DFT results

Formula; Symmetry; Case; measured; Theory; Remark; Result
ZrSnS₂TeSe; -; 2D form; -; DFT (r2SCAN); doubtful: it includes the strain energy of another functional's geometry; E_mix (reference: ZrSnS₂Se₂ and ZrSnS₂Te₂ sheets of the same type) 9.122 meV per atom
NaLi₂H₃(10-10) slab; P-3m1; 5.3 Å thin film; -; DFT (LDA); -; valence band maximum below the vacuum level 4.59 eV
Ta2O5; Cmmm; -; Ta2O5 (β, orthorhombic): formation enthalpy -2047.3 kJ/mol; DFT-PBE; -; ΔEf -2.84 eV per atom
ZrN; -; (10-10) film, about 8 Å thick; -; DFT-PBE; -; "a-axis lattice constant 3.191 Å; lattice parameter b 5.496 Å; average nearest-neighbor distance 2.242 Å; thickness t measured between outermost atomic centres 6.913 Å"